Calculated properties

At the LDA level, GaBAsN in Cm (remark: doubtful: it includes the strain energy of another functional's geometry) shows an excess enthalpy over a mechanical mixture of P3m1 GaBN2 and P3m1 GaBAs2 of 38.28 meV/atom.